Simulation summary

Formula & Symmetry & Theory & a-axis length [angstrom] & Unit-cell parameter c [angstrom] & Calculated density [g/cm³] & Mean nearest-neighbour distance [angstrom] \\
\hline
Ge3Si & R3m & PBE & 4.021 & 19.70 & 4.443 & 2.446 \\